r2SCAN+U predicts that Rh2MoO6 in P4_2/mnm has a calculated energy band gap of 0.00 eV. HSE06 hybrid DFT predicts that BaTiO3 in P4bm has a calculated energy band gap of 3.53 eV. Experimentally, BaTiO3 (tetragonal, P4mm) has a band gap of 3.2 eV (approximate). HSE06 hybrid DFT gives Na2Ca(CO3)2 in P1 a calculated energy band gap of 6.23 eV. r2SCAN meta-GGA predicts that SrLa2O4 in Pnma has a calculated energy band gap of 3.71 eV. HSE06 hybrid DFT predicts that CaWO4 in I41/a has a calculated energy band gap of 5.71 eV. G0W0 with spin-orbit coupling predicts that BaAuTeF in Cmme has a calculated energy band gap of 2.53 eV. r2SCAN meta-GGA gives CaSiB in P6_3/mmc a calculated energy band gap of 0.00 eV. rev-vdW-DF2 gives tungstenite (WS2) in P6_3/mmc a calculated energy band gap of 0.97 eV. As measured, it has a band gap of 1.35 eV (2H, bulk). HSE06 hybrid DFT predicts that Cs2PtCl4F in P4/mmm has a calculated energy band gap of 1.78 eV. HSE06 hybrid DFT gives LiICl4 in C2/c a calculated energy band gap of 3.20 eV. HSE06 hybrid DFT gives Rb3BiBr6 in P42/m a calculated energy band gap of 4.17 eV. an optimally tuned hybrid with spin-orbit coupling predicts that BiBeHBO4(OH) in P1 has a calculated energy band gap of 5.84 eV.